Simulation summary

ZnMoTeO6 (P21212) / r2SCAN+rVV10 / elastic constant C44: 19.9 GPa / elastic constant C55: 21.8 GPa / elastic constant C66: 51.1 GPa
BaAg2Zn (R-3m) / DFT (r2SCAN) / nearest-neighbour bond length d(Ag–Zn): 2.72 angstrom / nearest-neighbour bond length d(Ba–Ag): 3.34 angstrom
Co5Ni (C2/m) / DFT (r2SCAN) / nearest-neighbour Co–Co distance: 2.47 angstrom / nearest-neighbour bond length d(Co–Ni): 2.47 angstrom
BaCaPt (P4/nmm) / DFT (r2SCAN) / enthalpy of formation: -0.7 eV per atom
Hf6N5 (C2/m) / DFT (r2SCAN) / ε_2^inter(3 eV): 7.5 / ε_2^inter(5 eV): 3.8
CuAuF6 (R-3) / hybrid DFT (HSE06) / calculated bandgap: 1.3 eV
Ti4CuN2 (Cmcm) / DFT (r2SCAN) / elastic constant C11: 378 GPa / elastic constant C12: 141 GPa / elastic constant C13: 113 GPa / elastic constant C22: 341 GPa / elastic constant C23: 128 GPa / elastic constant C33: 361 GPa
FeRhIrZn (F-43m) / DFT (r2SCAN) / unscreened Drude plasma energy: 5.31 eV / lowest plasmon energy: 19.82 eV / solar absorptivity of the opaque material: 41 % / daylight transmittance of a 10 nm film: 12 % / mean imaginary dielectric constant ε₂ due to interband transitions at wavelengths of 800 to 2500 nm: 16